Task: estimate the r2SCAN+U result for triclinic CoMn₇P₁₂O₄₈ (P1).
Answer: magnetic moment 0.00 μB/atom

Q: What does r2SCAN+rVV10 give for rhombohedral ThCe₃K₃Se₈ (R3̄m)?
A: The magnetic moment is 0.07 μB/atom.